Simulation summary

Calculations on GeSi11C12 (R3m) with HSE06+D3 yield a net magnetic moment of 0.0 μB per atom.
Calculations on NaLa5Si12O2N20 (P4) with HSE06 hybrid DFT yield a net magnetic moment of 0.0 μB per atom.
Calculations on CsVO2Cl2 (Pnma) with r2SCAN+rVV10 yield a net magnetic moment of 0.0 μB per atom.
With HSEsol, we obtain for Al5Si18C20PN4 (P1) a net magnetic moment of 0.0 μB per atom.